Simulation summary

crystal & space group & case & functional & magnetization M [Bohr magnetons per atom] \\
\hline
VCoAs & - & (110)-oriented film, slab thickness of about 8 Å, surface indexed in the ordered cell & GGA-PBEsol & 0.0 \\
Co4PtNi8(100) surface & C2/m & 7.8 Å thick film & HSE & 1.2 \\